Calculated properties

Cl₂ adsorbate on hydroxylated monoclinic HfO₂(-111) with surface densities of 2.3 nm⁻² terminal OH, 2.3 nm⁻² bridging OH and 2.3 nm⁻² H₂O (molecularly adsorbed at 0.76 per nm²) was studied in r2SCAN+rVV10, where its shortest interfacial Cl-Hf bond, adsorbate Cl to substrate Hf equals 2.69 Å and its largest adsorption-induced change in Cl-Cl bond length equals 0.112 Å.